Calculated properties

Q: What does binary-encounter-Bethe (BEB) theory on Hartree-Fock orbitals with an ωB97M-V threshold give for gaseous Ta(NEt)I3 (name: (ethylimido)triiodotantalum) (remark: not checked against measurements; Hartree-Fock's electronic state may differ from DFT's)?
A: The total electron ionization cross section at 70 eV is 26.0 Å², the total electron ionization cross section at 100 eV is 24.4 Å², the total electron ionization cross section at 200 eV is 18.4 Å², the total electron ionization cross section at 500 eV is 10.4 Å² and the total electron ionization cross section at 1000 eV is 6.21 Å².

Q: What does RPBE give for atomic Cl adsorbed on bare NiSi(010), in the setting Pnma, whose b is the shortest axis (0.89 adsorbates per nm²) (remark: not checked against measurements; the thin slab distorts; the surface is metastable, as it has a lower form)?
A: The binding energy to the surface (negative if bound) is -3.43 eV and the adsorption energy using one-half the total energy of free Cl2 as the zero is -2.13 eV.

Task: estimate the r²SCAN+rVV10//rev-vdW-DF2 result for the cobalt (0001) surface with adsorbed SiH (lateral cell area: 0.85 nm²) (remark: not checked against measurements).
Answer: average formation energy per adsorbate at a coverage of 1.2 nm⁻², relative to gas-phase SiH4 and H2 -0.73 eV

Task: estimate the ωB97M-V//ωB97X-D3(BJ) result for the gas-phase ion-pair formation e⁻ + HfCp2F → HfCpF⁺ + Cp⁻ + e⁻ (remark: not checked against measurements).
Answer: reaction threshold energy from thermochemistry at 0 K 9.21 eV

Task: estimate the detailed balance with unit sticking on optB88-vdW//rev-vdW-DF2 result for HCN* on Cu(111) (remark: the same calculation in rev-vdW-DF2 missed its lab check on binding energies).
Answer: log10(kd/s⁻¹) for desorption at 200 °C 11.5, log10(kd/s⁻¹) for desorption at 300 °C 12.0 and log10(kd/s⁻¹) for desorption at 400 °C 12.4

Q: What does DFT (r2SCAN) give for an O atom (bonded to 2 In, 1 Ga and 1 Zn; 3.83 Å from the defect) at an O vacancy (charge +2; the missing O was bonded to 1 In, 1 Ga and 1 Zn; nearest metals In at 2.6 Å, Zn at 2.9 Å and Zn at 3.4 Å) in a-InGaZnO4 (low density, 5.24 g/cc) (remark: such values missed their lab check; a learned potential made the glass; includes a lasting rearrangement of the glass)?
A: The ¹⁷O C_Q is 5.54 MHz and the asymmetry parameter η of the electric field gradient tensor is 0.49.

Q: What does r²SCAN+rVV10 give for atomic Cl adsorbed on TiN(111), with a full layer of F in the places of the next N (coverage 1.08 per nm²) (remark: an idealized termination; a bond of the surface opens)?
A: The closest bonding distance of adsorbate Cl to surface Ti is 2.47 angstrom.

Task: estimate the B2GP-PLYP-D3(BJ)//ωB97X-D3(BJ) result for the gas-phase reaction e + NbBr3 → NbBr2 + Br⁺ + 2e (remark: not checked against measurements).
Answer: reaction threshold energy from thermochemistry at 0 K 15.40 eV

Task: estimate the PBE0-D3(BJ)//ωB97X-D3(BJ) result for the gas-phase ion-pair formation e⁻ + TiMeF3 → TiF3⁻ + CH3⁺ + e⁻ (remark: not checked against measurements).
Answer: reaction threshold energy from thermochemistry at 0 K 11.51 eV

Task: estimate the DLPNO-CCSD(T)/CBS//B3LYP-D4 plus ωB97M-V/SMD solvation result for H2O2 + Ge(SiH3)2(OSiH3)2 → H2O + Ge(SiH3)(OSiH3)3 (in water) (undissociated solutes at 1 mol L⁻¹ in pure water, no explicit solvent molecules) (remark: checked against only a few measurements).
Answer: reaction free energy at 25 °C -465.0 kJ/mol

Q: What does harmonic transition-state theory on r²SCAN+rVV10//rev-vdW-DF2 give for the surface dissociation step SiHCl3* + * → SiCl3* + H* on Co/Si-terminated CoSi(100) (remark: the same calculation in rev-vdW-DF2 missed its lab check on barriers; it probably has a faster way to split; an earlier saddle may be higher; the slab's lower magnetic state isn't used; further bonds break past the saddle)?
A: The log10 of the site-normalized backward rate constant in s⁻¹ at unit coverages, 300 °C is 8.5 and the log10 of the reaction probability per gas-surface collision at 300 °C is 0.0.

Task: estimate the hybrid DFT (HSE06) result for Ge on Si's site next to interstitial C in diamond cubic Si in Fd-3m (charge +1, spin 1/2, about Cs symmetry, nucleus: Si with 1 C at 1.85 Å and 3 Si at 2.34 to 2.45 Å, 1.85 Å from the atom with the most spin) (remark: sensitive to the k-mesh).
Answer: ∫(ρ↑ − ρ↓) dV over the atom's Voronoi cell 0.012 electrons, l = 0 projected spin population in the atom's PAW sphere -0.004 electrons, net p-electron spin within the atom's projector augmented-wave sphere -0.009 electrons and d-orbital spin population in the atom's PAW sphere 0.011 electrons

Task: estimate the optB88-vdW//rev-vdW-DF2 result for the surface dissociation step CH3CC* + * → CH2CC* + H* on Al/Sc-terminated Al3Sc(111) (remark: not checked against measurements).
Answer: reaction energy at infinite separation of the adsorbed species 0.33 eV

Task: estimate the rev-vdW-DF2 result for Cu_5 on Ge(100)-(2×1) fully terminated by H at one H per dimer atom (non-reacted adsorption configuration) (remark: the same calculation in r2SCAN+rVV10 missed its lab check; rests on an intact structure that is metastable against reacting with the surface).
Answer: energy of the heaped or upright form less the flat-lying form -0.07 eV

Q: What does LAK on r²SCAN geometries give for a Ga atom (neighbours O at 1.84, 1.85, 1.87 and 1.87 Å; nearest metal Ga at 2.89 Å; 4.46 Å from the defect) at an O vacancy (charge +1; the missing O was bonded to 3 Ga; nearest metals Ga at 1.9 Å, Ga at 2.3 Å, Zn at 2.8 Å, Ga at 3.0 Å and Zn at 3.4 Å) in amorphous gallium zinc oxide with an atomic Ga:Zn ratio of 1:1 (remark: a learned potential made the glass; this form is never the stable one in HSE06)?
A: The site-projected s spin magnetisation (PAW sphere) is 0.003 electrons, the α minus β p-electron population in the atom's PAW sphere is 0.003 electrons and the d-orbital spin population in the atom's PAW sphere is 0.001 electrons.

Q: What does ωB97M-V//PBE0-D3(BJ) give for the gas-phase reaction Al(CH2CHCH2)I2 → AlI2 + CH2CHCH2 (remark: not checked against measurements)?
A: The ΔH_rxn at 298 K is 271.0 kJ/mol.

Q: What does scalar-relativistic r²SCAN give for a pair of neutral Ge and Sb atoms in vacuum (lowest-energy state found, classical scattering from the repulsive branch, Ge incident on Sb at rest, as a function of laboratory energy) (remark: not checked against measurements)?
A: The nuclear stopping cross section at 160 eV is 343 eV Å², the nuclear stopping cross section at 479 eV is 661 eV Å², the nuclear stopping cross section at 1597 eV is 1240 eV Å² and the nuclear stopping cross section at 4790 eV is 1940 eV Å².

Task: estimate the DFT (r2SCAN) result for orthorhombic Pca2₁ HfO2 (film orientation (001), biaxial strain +2%, switching mode uniform, path via Pbcm with O through the cation planes) (remark: not checked against measurements).
Answer: transition-state energy for polarization switching, relative to the initial polar state 190.6 meV per formula unit and ½ΔP on switching, c-axis component 72.8 μC/cm²

Task: estimate the optB88-vdW//rev-vdW-DF2 result for HCN(ads) on HfSi(210) (Si-term., b < c < a) (remark: the same calculation in rev-vdW-DF2 missed its lab check).
Answer: ΔE_ads (negative for stable adsorption) -1.68 eV and formation energy relative to CH4(g), NH3(g) and H2(g) 1.41 eV

Q: What does RPBE give for Ag at the Σ7 (321)/[-111] symmetric tilt GB in bcc Mo (1 solute atom per 0.93 nm²) (remark: only its sign in r2SCAN was checked against measurements)?
A: The Rice-Wang change in cleavage work per impurity atom (negative when embrittling), impurity at its minimum-energy site on either cleaved surface is -1.54 eV.

Task: estimate the ωB97M-V/SMD//B3LYP-D4 with no outer waters result for the aqueous conversion of [Cu(HO2)2(H2O)3] (square pyramidal, doublet, ligand bound by 2 O, protonated at O ×2) to [Cu(HO2)2(H2O)2] (square planar, doublet, ligand bound by 2 O, protonated at O ×2) (balanced by liquid water; ligand, in any protonation state: peroxide) (remark: not checked against measurements).
Answer: change in standard Gibbs free energy at 25 °C 0.7 kJ/mol

Q: What does HSE06 on r²SCAN geometries give for an O atom (bonded to 4 Ga; 3.41 Å from the defect) at an O vacancy (charge +2; the missing O was bonded to 3 Ga; nearest metals Ga at 1.7 Å, Ga at 2.0 Å, Ga at 2.0 Å, Ga at 3.0 Å and Ga at 3.5 Å) in amorphous Ga2O3 (remark: such values missed their lab check; a learned potential made the glass; includes a lasting rearrangement of the glass)?
A: The ¹⁷O C_Q is -1.80 MHz.

Q: What does DFT (r2SCAN) give for HfO2:Mg (Pca2₁, 3.12% cation-site substitution, 1.56% of O sites vacant for charge balance) ((111) thin film, in-plane biaxial strain +3%, one Hf31MgO63 quasirandom supercell, homogeneous ferroelectric switching along the polar/spacer layer-exchange path) (remark: the same calculation in r2SCAN+rVV10 missed its lab check; another path to the same state is lower; real films switch at far lower fields)?
A: The intrinsic coercive field from the maximum slope of the switching path, forward is 11.4 MV/cm and the intrinsic coercive field from the maximum slope of the switching path, backward is 8.6 MV/cm.

Task: estimate the LAK on r²SCAN geometries result for an O atom (bonded to 4 In; 2.95 Å from the defect) at an O vacancy (charge 0; the missing O was bonded to 3 In; nearest metals In at 1.4 Å, In at 2.1 Å, In at 2.4 Å, In at 3.3 Å and In at 3.3 Å) in amorphous indium zinc oxide with an atomic In:Zn ratio of 2:1 (remark: such values missed their lab check; a learned potential made the glass).
Answer: ¹⁷O C_Q -2.13 MHz